Calculated properties

BaPbCl4(101) surface [P4/mmm, tetragonal], 8.2 Å film; r2SCAN; EA: 3.28 eV